{"compound": "Fe7Si4O16", "space_group": "P2_1/c", "method": "DFT-r2SCAN", "magnetic moment per atom [μ_B/atom]": 0.00}
{"compound": "Mg14ZnFeSi8O32", "space_group": "P-1", "method": "r2SCAN+U", "remark": "the magnetic order is undecided", "magnetic moment per atom [μ_B/atom]": 0.07}
{"compound": "V6Si5", "space_group": "Ibam", "method": "DFT-r2SCAN", "magnetic moment per atom [μ_B/atom]": 0.12}
{"compound": "CaIrSi3", "space_group": "I4mm", "method": "DFT-r2SCAN", "magnetic moment per atom [μ_B/atom]": 0.00}
{"compound": "La3AuN", "space_group": "Pnma", "method": "DFT-r2SCAN", "magnetic moment per atom [μ_B/atom]": 0.00}
{"compound": "clinokurchatovite CaMgB2O5", "method": "DFT-r2SCAN", "magnetic moment per atom [μ_B/atom]": 0.00}
{"compound": "W3Re", "space_group": "Pm-3n", "method": "DFT-r2SCAN", "magnetic moment per atom [μ_B/atom]": 0.00}
{"compound": "CrZrTe4", "space_group": "P2/m", "method": "rev-vdW-DF2", "remark": "the magnetic order is undecided", "magnetic moment per atom [μ_B/atom]": 0.42}
{"compound": "Cr8O21", "space_group": "P-1", "method": "r2SCAN+U", "magnetic moment per atom [μ_B/atom]": 0.00}
{"compound": "CdInPSe", "space_group": "R3m", "method": "DFT-r2SCAN", "magnetic moment per atom [μ_B/atom]": 0.00}
{"compound": "La3Rh7As4", "space_group": "C2/m", "method": "DFT-r2SCAN", "magnetic moment per atom [μ_B/atom]": 0.00}
{"compound": "SrSm2S2F4", "space_group": "I4/mmm", "method": "r2SCAN+rVV10", "remark": "4f moments left out", "magnetic moment per atom [μ_B/atom]": 0.00}
{"compound": "Th2Au2In", "space_group": "P4/mbm", "method": "DFT-r2SCAN", "magnetic moment per atom [μ_B/atom]": 0.00}
{"compound": "TiSn15O32", "space_group": "Fmmm", "method": "r2SCANh", "magnetic moment per atom [μ_B/atom]": 0.00}
{"compound": "1T-CrSe2", "method": "rev-vdW-DF2", "remark": "the magnetic order is undecided", "magnetic moment per atom [μ_B/atom]": 0.73}
{"compound": "LaGaAl3", "space_group": "I4mm", "method": "DFT-r2SCAN", "magnetic moment per atom [μ_B/atom]": 0.00}